Computed values

When Zn2Ag4Mg3 (C2/m, #12) is calculated with r2SCAN, the enthalpy of formation is -0.12 eV/atom.

We ran r²SCAN+U on magnesium cobalt pyrophosphate (P2_1/c, #14) and found that its net magnetic moment μ is 0.00 μB per atom.